Calculated properties

TaRuCoZn (F4̄3m), (110)-oriented surface, 8.5-Å-thick slab | DFT-HSE06 | work function 4.5 eV
BaCaCu₂Si₂ (P3̄m1), (112̄0)-oriented surface, 6.1-Å-thick slab | DFT (LDA) | work function 3.2 eV
BaAu₂Sn (R3̄m), (112̄0)-oriented surface, 11.9-Å-thick slab | DFT-r2SCAN | work function 3.8 eV
Zr₅C₄N (Immm), (010)-oriented surface, 9.3-Å-thick slab | BEEF-vdW | work function 3.7 eV
Zr₂NiCu (P2₁/m), (001)-oriented surface, 11.9-Å-thick slab | DFT-r2SCAN | work function 3.0 eV
ZnVO₃ (Pnma), (001)-oriented surface, 5.0-Å-thick slab | DFT-PBEsol | work function 4.4 eV
PdAgZn₂ (P4/mmm), (110)-oriented surface, 6.0-Å-thick slab | DFT-r2SCAN | work function 4.5 eV
Sc3Zn2Ga (P4/mmm), (110) surface, 9.3 Å film | HSEsol | work function 4.1 eV
LaZnSi (I-4m2), (100) surface, 6.3 Å film | DFT-PBEsol | work function 3.4 eV
Mn₃Cu₄Ge₂, film with its surfaces parallel to the (101̄0) planes, ca. 12 Å thick, in the ordered crystal's own setting, outermost Cu sites occupied by Pd | DFT-PBEsol | work function 4.6 eV
TaTe2 (R3m), sheet, 2 layers | HSE03+SOC | work function 5.0 eV
TaWSi4 (P4/mmm), (110) surface, 6.8 Å film | MS0 | work function 4.2 eV
AgBiSTe (P4/nmm), (100)-oriented surface, 7.0-Å-thick slab | DFT-r2SCAN | work function 5.0 eV
HfAg₄Zn₅ (P4/mmm), (110)-oriented surface, 6.5-Å-thick slab | DFT-PBEsol | work function 4.4 eV
ZrCl (P-3m1), sheet, 2 layers | rVV10 | work function 4.7 eV
LaRhSi (P213), (001) surface, 12.7 Å film | DFT-r2SCAN | work function 3.2 eV